Calculated properties

crystal, symmetry, system, functional, remark, result
hexagonal ScZn2, "P6_3/mmc, no. 194", -, RPBE//rev-vdW-DF2, not checked against measurements, ΔEf -0.33 eV atom⁻¹
ferroelectric orthorhombic HfO2, -, interstitial Ag atom (Ag_i), r2SCAN, this charge state isn't settled, "shortest Ag–O bond length, q = -3 2.34 Å"
the gas-phase dissociation SiFBr2I⁺ → SiFBrI + Br⁺, -, -, ωB97M-V//ωB97X-D3(BJ), not checked against measurements, ΔE_diss(0 K) 5.68 eV
"titanium-doped Hf0.5Zr0.5O2 in the polar Pca2_1 phase, Ti on 6.25% of cation sites", -, "(001) film, +2% biaxial strain, Hf15Zr15Ti2O64 SQS cell, homogeneous polarization switching via the tetragonal phase", r2SCAN+rVV10, "not checked against measurements; the tetragonal structure is no minimum here, so the path may pass by others", "energy difference between the reversed and initial states at fixed dopant positions 3.0 meV per formula unit; c-axis spontaneous polarization, half the polarization change on switching 43.0 μC cm⁻²"
isolated system of one neutral silicon atom and one neutral tungsten atom, -, "lowest electronic state found, classical scattering, repulsive part of the potential, vs. center-of-mass energy", scalar-relativistic Hartree-Fock, not checked against measurements, σm at 100 eV 4.02 Å²; σm at 300 eV 2.45 Å²; σm at 1000 eV 1.25 Å²; σm at 3000 eV 0.637 Å²
non-crystalline In–Ga–Zn oxide with [In]:[Ga]:[Zn] = 1:2:1, -, "In atom (bonded to 6 O; 3.93 Å from the defect) at interstitial H (charge -1; as a hydroxyl; nearest metals Zn at 2.4 Å, Ga at 2.5 Å, Zn at 2.6 Å, Ga at 2.7 Å and Zn at 2.7 Å)", LAK on r2SCAN geometries, "such values missed their lab check, which had only other elements; a learned potential made the glass; it may ionize in a larger cell; metals trap two of the electrons, and in HSE06 such forms are almost never as stable as charge +1; the sign means little, as η is near 1", ¹¹⁵In NMR quadrupolar coupling parameter C_Q 111 MHz
gaseous HfCp2Me2⁺, -, "doublet, cation of: bis(cyclopentadienyl)dimethylhafnium", ωB97X-D3(BJ), -, zero-point energy correction 6.528 eV
α-quartz SiO2, -, "Hf-vacancy pair (HfSi–VO), overall spin moment 1 μB when the defect charge is +1, 0 μB when it is 0", DD-r2SCAN, one charge is never the lowest (negative U), (1+/0) charge transition level above the VBM 4.28 eV; (1+/0) charge transition level below the CBM 6.30 eV
rearranged OH-bearing amorphous Al2O3 slab with 5.4 Br atoms per nm² in place of OH, -, "removal of one surface atom as AlBr3(g), 1.11 nm² slab cell", rev-vdW-DF2//r2SCAN+rVV10, "not checked against measurements; a rebuilt layer, which a real surface needn't reach; an upper bound; one patch of a glass that a learned potential made", "energy of removal at the most favourable site found, using surface ligands where any are needed 4.68 eV"
a shorted capacitor of wurtzite Zn0.67Mg0.33O (0001) between Pt(111) electrodes, -, "8 cation planes thick, ordered alloy with zigzag chains of the rarer cation, fcc Pt strained to fit the film, abrupt single-domain model", LDA on r2SCAN+rVV10 geometries, the same calculation in r2SCAN+rVV10 missed its lab check; a band edge may be pinned at the Fermi level; includes any change in the interface's bonding, Φn(P away from electrode) − Φn(P toward electrode) -0.54 eV
an isolated pair of neutral Cu and Sb atoms, -, "lowest electronic state found, head-on collision, by centre-of-mass energy", scalar-relativistic CCSD(T), not checked against measurements, r_min at 1 eV 1.862 Å; r_min at 3 eV 1.761 Å; r_min at 10 eV 1.576 Å; r_min at 30 eV 1.357 Å; r_min at 100 eV 1.101 Å; r_min at 300 eV 0.872 Å
a shorted capacitor of tetragonal (P4mm) PbTiO3 (001) between Pt(001) electrodes, -, "17 cation planes thick, ending in PbO, fcc Pt strained to fit the film, abrupt single-domain model, with Sr in place of all the outermost cations at its top interface, polarized away from the top interface", PBEsol with a finer k-mesh on r2SCAN+rVV10 geometries, the same calculation in HSE06 missed its lab check, electron injection barrier at the electrode from which the polarization points away 1.36 eV; electron barrier height for polarization directed toward the interface 0.76 eV; hole SBH at the interface on the tail side of the polarization vector 0.32 eV; hole SBH at the interface on the head side of the polarization vector 0.91 eV
NH2 adlayer on the Al/Sc-terminated Al3Sc(111) surface, -, slab cell with a surface area of 1.16 nm², r2SCAN+rVV10//rev-vdW-DF2, not checked against measurements, "average formation energy per adsorbate with respect to NH3 and H2 gases, 0.9 adsorbates/nm² -1.10 eV; average formation energy per adsorbate with respect to NH3 and H2 gases, 3.4 adsorbates/nm² -1.10 eV; average formation energy per adsorbate with respect to NH3 and H2 gases, 5.2 adsorbates/nm² -1.02 eV; average formation energy per adsorbate with respect to NH3 and H2 gases, 6.9 adsorbates/nm² -0.98 eV; average formation energy per adsorbate with respect to NH3 and H2 gases, 8.6 adsorbates/nm² -0.94 eV; average formation energy per adsorbate with respect to NH3 and H2 gases, 10.3 adsorbates/nm² -0.92 eV"
Ni(iPr-amd)2 adsorbed on Al/Ni-terminated NiAl(110) precovered with 8.5 H per nm², -, "1.64 nm² cell, iPr-amd: N,N'-diisopropylacetamidinate", rev-vdW-DF2, this method missed its lab check on clean surfaces, adsorption energy ΔE_ads (exothermic negative) -1.10 eV
gas-phase elimination of atomic bromine from C2F5Br⁺ yielding C2F5⁺, -, parent molecule: bromopentafluoroethane, ωB97M-V//ωB97X-D3(BJ), not checked against measurements, ΔE_diss(0 K) 0.79 eV
amorphous SiO2 between Ru(0001) electrodes with 1.1 more O per nm², -, O atom (bonded to 1 Si at 1.64 Å and 2 Ru at 2.17 to 2.24 Å; 1.7 Å into the amorphous SiO2 from the electrode's outer plane) in a stack, LAK ΔSCF on r2SCAN geometries, atoms' shifts narrowly missed their lab check; one small model of the interface; the oxide's binding energies are probably too high, "O 1s binding energy relative to the Fermi level, calibrated to one measured line 530.44 eV"
the gas-phase dissociative electron attachment e⁻ + HfF2Cl → HfF2 + Cl⁻, -, -, B2GP-PLYP-D3(BJ)//ωB97X-D3(BJ), not checked against measurements; the spin-orbit correction may lower a closed shell slightly too much, "Eth (thermochemical, 0 K) 1.59 eV"
tetragonal Zr2Si, "I4/mcm, no. 140", vacant Zr site (VZr), RPBE + defect scattering theory, not checked against measurements; it's magnetic in only some functionals, direction-averaged residual resistivity per atomic percent in the dilute limit 77.9 μΩ cm per at.%
TiN(100) (clean surface), -, "reaction Ru(tmm)(CO)3 → Ru(tmm)(CO)2* + CO* (Ru(tmm)(CO)3 = tricarbonyl(trimethylenemethane)ruthenium) at a full inhibitor layer of ethanol (bound by EtOH → C2H5O* + ½ H2; 6.7 per nm²), less one molecule per cell,, A = 1.78 nm², P = 10 Pa", transition-state theory on rev-vdW-DF2//r2SCAN+rVV10, "not checked against measurements; the product can fall back, so it assumes a further step that takes 1 s; with estimated vibrations", "log10(net TOF / s⁻¹) at 150 °C, without competing reactions -28.9; log10(net TOF / s⁻¹) at 250 °C, without competing reactions -26.0; log10(net TOF / s⁻¹) at 350 °C, without competing reactions -24.0"
an O vacancy near the interface of orthorhombic Hf0.5Zr0.5O2(100) on amorphous SiO2, -, "3.0 Å into the amorphous SiO2 from interface 1, at a site bonded to 2 Si", HSE06, one site in one model; this method missed its lab check, "A_iso(29Si) of the atom with the highest spin population, q = +1 -1164.7 MHz"
melt-quenched amorphous InGaZnO4 (quench rate 3 K/ps), -, "O atom (bonded to 1 In, 1 Ga and 1 Zn; 3.04 Å from the defect) at an O vacancy (charge 0; the missing O was bonded to 2 Ga and 1 Zn; nearest metals Ga at 1.4 Å, Zn at 1.4 Å, Ga at 2.1 Å, Zn at 3.5 Å and Zn at 3.6 Å)", HSE06 on r2SCAN geometries, such values missed their lab check; a learned potential made the glass, ¹⁷O quadrupolar coupling constant C_Q 3.55 MHz
reaction SiH4* + Cl* → SiH3* + HCl* on Si-terminated C54-TiSi2(111) precovered with 7.3 Cl per nm², -, slab cell with a surface area of 1.36 nm², rev-vdW-DF2, "this method missed its lab check on clean surfaces' barriers; the surface itself rearranges; the layer rearranges into a lower form than its reference; an adsorbed state may be short-lived; the layer has a lower arrangement that the search missed; the layer rearranges into a higher form than its reference, and a lower one may exist; may include a further rebuilding of the surface; a lower path may have been missed", reaction barrier referenced to the separately adsorbed reactants 1.53 eV; reverse reaction barrier with respect to separately adsorbed products 0.97 eV
cubic RhAl, "Pm-3m, no. 221", "free-standing (110) nanofilm (thickness 1.05 nm), 5-atomic-layer slab, ordered H adsorption on the top side at a coverage of 8 × 10¹⁴ atoms/cm², conduction along [1-10] at 300 K", PBEsol on rescaled r2SCAN geometries, not checked against measurements, "ballistic conductance divided by width (Gb/W) 5.21 G₀/nm; area-normalized ballistic conductance 0.384 ×10¹⁵ S/m²; ratio of ballistic conductance per cross-sectional area to that of the bulk 0.908; relative conductivity σ/σ_bulk (constant-τ approximation, same τ for both) 0.743; ballistic conductance ratio G/G_clean (same crystallographic direction) 0.988"
YAu2Si2, I4/mmm, r2SCAN structure, r2SCAN, -, ⟨vF⟩ 8.81 ×10⁵ m/s